Computed values

When a surface Co atom (bonded to 9 Co, and to C of the adsorbate; 0.1 Å above the adsorbate-free surface's top heavy atom) beside intact adsorbed Pt(MeCp)Me3 on clean Co(0001) (surface coverage 1.19 nm⁻²) is calculated with r2SCAN+rVV10 (remark: at best metastable, as a reacted form is lower), the smallest bond length d(Co–Co) is 2.41 angstrom, the longest Co–Co bond length is 2.51 angstrom and the bond length between surface Co and adsorbate C is 2.24 angstrom.